Simulation summary

When Cu8Pt [I4/mmm] is calculated with PET-OMat-S (machine-learned potential), the elastic constant C44 is 76.66 GPa, the Poisson's ratio (Hill average) is 0.349, the longitudinal speed of sound in a polycrystal is 4.577 km/s, the transverse speed of sound in a polycrystal is 2.206 km/s and the elastic Debye temperature is 319.9 K. We ran WC on AuInAs2 [C2/m] (+1.6% biaxial strain in the (001) plane) and found that its computed band gap is 0.00 eV.